DFT results

Task: estimate the r²SCAN on HSE06 geometries result for the Sc-Y pair (Sc(Hf)–Y(Hf)) in m-hafnium oxide (charge -1, spin 1/2, about C1 symmetry, nucleus: O with 2 Hf at 2.03 to 2.12 Å and 1 Sc at 2.06 Å, 2.8 Å from the atom with the most spin) (remark: this charge is never the stable one).
Answer: ¹⁷O quadrupolar coupling constant C_Q -1.20 MHz and integrated spin magnetization in the atom's Voronoi volume 0.068 electrons